DFT results

crystal & space group & system & functional & remark & result \\
\hline
calcium metagermanate perovskite & Pnma & Ge$_\text{Ca}$, Δμ at the growth limit of lowest defect ΔH$_{f}$ & r2SCAN with HSE06 band edges & further charges may be stable & ΔE$_{f}$(q = +2) with the Fermi energy at the VBM -2.73 eV; ΔE$_{f}$(q = +1) with the Fermi energy at the VBM -0.31 eV; ΔE$_{f}$(q = 0) with the Fermi energy at the VBM 2.02 eV \\
Ru$_{0.733}$Sc$_{0.267}$Al & Pm-3m & randomly mixed alloy & r2SCAN meta-GGA & - & alloy mixing energy E$_{mix}$ 5.1 meV atom⁻¹; ΔH$_{mix}$/[x(1 − x)] 0.052 eV per shared site; ρ$_{calc}$ 6.43 g/cm3; relative excess volume V^E/V$_{Vegard}$ -0.6 % \\
Ba$_{2}$Sn(001) slab & Pnma & top layer Ba, then Sn, from the bulk band edges & HSE06 hybrid DFT & - & CBM depth below vacuum 1.9 eV \\
C$_{4}$H$_{6}$O$_{7}$Sr(10-1) slab & P2$_{1}$ & top layer H (out of CH), then 2 O, H, H, O, C, C (out of CH) and H, from the bulk band edges & r2SCAN+rVV10 & - & CBM depth below vacuum 2.1 eV \\